DFT results

crystal & symmetry & functional & signed distance to the hull of all other phases (positive above) [meV/atom] & total density of states (TDOS) at E$_F$ [per eV per atom] \\
\hline
SnTi$_5$N$_2$ & Cmmm, no. 65 & r²SCAN & 47 & 0.58 \\